Calculations on In5As3S2O (space group Pmm2, orthorhombic) with DFT-PBEsol yield a G_VRH of 15.10 GPa, a Young's modulus (Voigt–Reuss–Hill average) of 39.94 GPa, a highest Gamma-point phonon wavenumber of the calculated cell of 692.3 1/cm, a Voigt-Reuss-Hill Poisson ratio ν_VRH of 0.322, a longitudinal sound speed in the polycrystalline material of 3.464 km s⁻¹ and a transverse acoustic velocity v_T in polycrystalline form of 1.774 km s⁻¹.

With PET-OMAD-S+D3(BJ) (machine-learned potential), we obtain for HgYCsBr6 (space group P312, trigonal) (remark: doubtful: it relaxed to a cell whose proportions differ from the given one's by over 8%) a G_VRH of 3.39 GPa, a Young's modulus (Voigt–Reuss–Hill average) of 9.45 GPa, a stiffness matrix element C11 of 31.47 GPa, a stiffness matrix element C12 of 18.95 GPa, a stiffness matrix element C13 of 10.65 GPa and a stiffness matrix element C33 of 12.69 GPa.

With PET-OMAD-S (machine-learned potential), we obtain for PbSnSSe (space group Pmm2) a G_VRH of 19.28 GPa, a Young's modulus (Voigt–Reuss–Hill average) of 50.14 GPa, a Voigt-Reuss-Hill Poisson ratio ν_VRH of 0.300, a longitudinal sound speed in the polycrystalline material of 3.142 km s⁻¹, a transverse acoustic velocity v_T in polycrystalline form of 1.679 km s⁻¹ and a Θ_D (elastic) of 187.2 K.

Calculations on InSiCN (space group P3m1, trigonal) with PET-OMat-S (machine-learned potential) yield a G_VRH of 106.3 GPa, a Young's modulus (Voigt–Reuss–Hill average) of 260.1 GPa, a stiffness matrix element C11 of 290.8 GPa, a stiffness matrix element C12 of 82.81 GPa, a stiffness matrix element C13 of 66.76 GPa and a stiffness matrix element C33 of 405.5 GPa.

Calculations on In5AlN6 (space group R3, rhombohedral) with DFT (r2SCAN) yield a G_VRH of 65.53 GPa, a Young's modulus (Voigt–Reuss–Hill average) of 171.4 GPa, a stiffness matrix element C11 of 244.7 GPa, a stiffness matrix element C12 of 113.1 GPa and a stiffness matrix element C13 of 93.78 GPa.

Calculations on ScYGe2O7 (space group C2, monoclinic) with SevenNet-0+D3(BJ) (machine-learned potential) yield a G_VRH of 37.29 GPa, a Young's modulus (Voigt–Reuss–Hill average) of 101.6 GPa, a Voigt-Reuss-Hill Poisson ratio ν_VRH of 0.363, a longitudinal sound speed in the polycrystalline material of 6.235 km s⁻¹, a transverse acoustic velocity v_T in polycrystalline form of 2.894 km s⁻¹ and a Θ_D (elastic) of 410.0 K.

With DFT-PBEsol, we obtain for Cu3K3As2 (space group R-3m, rhombohedral) a G_VRH of 13.35 GPa, a Young's modulus (Voigt–Reuss–Hill average) of 34.55 GPa, a stiffness matrix element C11 of 47.36 GPa, a stiffness matrix element C12 of 13.91 GPa and a stiffness matrix element C13 of 19.35 GPa.

Calculations on In2ScLaO6 (space group R-3, rhombohedral) with optPBE-vdW yield a G_VRH of 51.59 GPa, a Young's modulus (Voigt–Reuss–Hill average) of 135.0 GPa, a stiffness matrix element C11 of 216.4 GPa, a stiffness matrix element C12 of 91.44 GPa and a stiffness matrix element C13 of 69.03 GPa.

With DFT (LDA), we obtain for Rb4SeTe (space group R-3m) a G_VRH of 6.05 GPa, a Young's modulus (Voigt–Reuss–Hill average) of 16.35 GPa, a stiffness matrix element C11 of 26.22 GPa, a stiffness matrix element C12 of 13.96 GPa and a stiffness matrix element C13 of 15.07 GPa.

With MACE-MPA-0 (machine-learned potential), we obtain for Sn3ZnPb2Se6 (space group C2/m, monoclinic) a G_VRH of 14.53 GPa, a Young's modulus (Voigt–Reuss–Hill average) of 37.97 GPa, a Voigt-Reuss-Hill Poisson ratio ν_VRH of 0.306, a longitudinal sound speed in the polycrystalline material of 2.834 km s⁻¹, a transverse acoustic velocity v_T in polycrystalline form of 1.497 km s⁻¹ and a Θ_D (elastic) of 164.2 K.

Calculations on CoMoNb2 (space group P4/mmm, tetragonal) with SevenNet-l3i5 (machine-learned potential) yield a G_VRH of 23.97 GPa, a Young's modulus (Voigt–Reuss–Hill average) of 69.21 GPa, a stiffness matrix element C11 of 230.6 GPa, a stiffness matrix element C12 of 201.8 GPa, a stiffness matrix element C13 of 186.4 GPa and a stiffness matrix element C33 of 233.5 GPa.

With PET-OMat-S (machine-learned potential), we obtain for RhAl3 (space group P63/mmc) a G_VRH of 51.51 GPa, a Young's modulus (Voigt–Reuss–Hill average) of 136.6 GPa, a stiffness matrix element C11 of 218.7 GPa, a stiffness matrix element C12 of 136.8 GPa, a stiffness matrix element C13 of 51.07 GPa and a stiffness matrix element C33 of 262.7 GPa.

Calculations on AuNa4HCl2 (space group P2/m, monoclinic) with DFT-PBEsol yield a G_VRH of 11.54 GPa, a Young's modulus (Voigt–Reuss–Hill average) of 29.54 GPa, a Voigt-Reuss-Hill Poisson ratio ν_VRH of 0.281, a longitudinal sound speed in the polycrystalline material of 3.318 km s⁻¹ and a transverse acoustic velocity v_T in polycrystalline form of 1.833 km s⁻¹.

With PET-OMat-S (machine-learned potential), we obtain for RuCoMo4Nb6 (space group I4/mmm, tetragonal) a G_VRH of 67.37 GPa, a Young's modulus (Voigt–Reuss–Hill average) of 182.4 GPa, a highest Gamma-point phonon wavenumber of the calculated cell of 253.3 1/cm, a mixing energy relative to Nb3Mo2Co and Nb3Mo2Ru in the P4/mmm structure of 4.108 meV/atom, a Voigt-Reuss-Hill Poisson ratio ν_VRH of 0.354 and a longitudinal sound speed in the polycrystalline material of 5.673 km s⁻¹.

With PET-OMat-S (machine-learned potential), we obtain for Zn2GeSiN4 (space group I-42m) a G_VRH of 104.9 GPa, a Young's modulus (Voigt–Reuss–Hill average) of 263.1 GPa, a stiffness matrix element C11 of 264.9 GPa, a stiffness matrix element C12 of 143.1 GPa, a stiffness matrix element C13 of 128.5 GPa and a stiffness matrix element C33 of 277.0 GPa.

Calculations on LiYNa2I5Br (space group P1, triclinic) with PET-OMat-S (machine-learned potential) yield a G_VRH of 5.89 GPa, a Young's modulus (Voigt–Reuss–Hill average) of 14.78 GPa, a Voigt-Reuss-Hill Poisson ratio ν_VRH of 0.256, a longitudinal sound speed in the polycrystalline material of 2.206 km s⁻¹, a transverse acoustic velocity v_T in polycrystalline form of 1.263 km s⁻¹ and a Θ_D (elastic) of 123.7 K.